Simulation summary

With DFT-PBEsol, we obtain for Cu3AsSeS3 [Amm2, #38] an energy of formation of -0.21 eV/atom.
With DFT-r2SCAN, we obtain for ScInSi2O7 [Imma, #74] (-3% biaxial strain in the (001) plane, other dimensions held) a mean electron mass of 0.60 m_e.
Calculations on TiMo2Al2 [P4/mbm, #127] with DFT-PBEsol yield an energy of formation of -0.20 eV/atom.
With HSEsol, we obtain for CdZnTe2 [P-4m2] (+3% uniaxial strain along [110]) an onset of strong absorption (10 per μm) of 2.759 eV, a reflectance at 589 nm of 25.85 %, a refractive index at 589 nm of 3.059, an extinction coefficient at 589 nm of 0.164, a refractive index at 193 nm of 1.899 and an extinction coefficient at 193 nm of 2.306.
Calculations on MgGaSbS [R3m] with DFT-r2SCAN yield an energy of formation of -0.82 eV/atom.
Calculations on YHf4Mn5 [P4/mmm] with PET-OMat-S (machine-learned potential) (remark: without LO-TO splitting) yield a top optical phonon of 194 cm-1.
Calculations on MgHgGe2P4 [I-4] (+1.2% uniaxial strain along [001]) with DFT-HSE06 yield a computed smallest direct gap of 1.903 eV, a median energy of the optical transitions of 4.787 eV, an energy relative to the unstrained cell of 0.576 meV/atom and a uniaxial stress, positive in tension of 0.761 GPa.
With DFT (LDA), we obtain for LaTa2Sn2 [I4/mmm, #139] a computed band gap of 0.00 eV.
With DFT-PBEsol, we obtain for YAsTe [Pnma, #62] (+3% shear strain between [001] and [100]) a refractive index at 589 nm of 2.892, a refractive index at 193 nm of 1.321 and an extinction coefficient at 193 nm of 2.280.
Calculations on WReS2Se2 [P-6m2] with DFT (LDA) yield a density of states within about 0.2 eV of the Fermi level of 0.514 states/eV per atom.
With HSE03, we obtain for Sc2MnCdC [P4/mmm, #123] (remark: not the ground state; doubtful) a density of states within about 0.2 eV of the Fermi level of 0.435 states/eV per atom.
With DFT-PBEsol, we obtain for Ag2CuAl9 [C2/m, #12] a lowest optical phonon at the zone centre (negative if imaginary) of 53.41 cm⁻¹.
With DFT-r2SCAN, we obtain for Sc5IrGa2 [I4/mmm, #139] (on the lattice of Ti5IrGa2) a bulk modulus of 191 GPa.
Calculations on Li2Sn3PbTe6 [C2/m, #12] with DFT-PBEsol yield a density of states within about 0.4 eV of the Fermi level of 0.364 states/eV per atom.
With TPSS, we obtain for TlAgSe [P4/nmm, #129] (remark: doubtful: the gap is so narrow that the bands may be inverted) a mean electron mass of 0.13 m_e.
Calculations on CsNa2VSe4 [I-42m, #121] with DFT-r2SCAN yield an elastic constant C33 of 26.63 GPa, an elastic constant C44 of 4.79 GPa, a Poisson's ratio (Hill average) of 0.344, a longitudinal speed of sound in a polycrystal of 2.905 km/s, a transverse speed of sound in a polycrystal of 1.418 km/s and an elastic Debye temperature of 149.5 K.